Computed values

amorphous InGaZnO4 (cooled at 270 K/ps), O atom (bonded to 1 Ga and 2 Zn; 3.60 Å from the defect) at an O vacancy (charge +2; the missing O was bonded to 1 In, 1 Ga and 2 Zn; nearest metals Ga at 2.2 Å, In at 2.4 Å, Zn at 2.7 Å, Zn at 2.9 Å and Ga at 3.3 Å) by DFT-r2SCAN (remark: not checked against measurements; a learned potential made the glass; without the cell's charged background, about 0.2 eV higher per unit of positive charge; with the core hole its sign may differ) => O 1s XPS binding energy shift (initial-state approximation) referenced to the mean of all O sites in the defect-free film -0.04 eV, initial-state O 1s core-level binding energy shift relative to the same atom in the defect-free structure -0.26 eV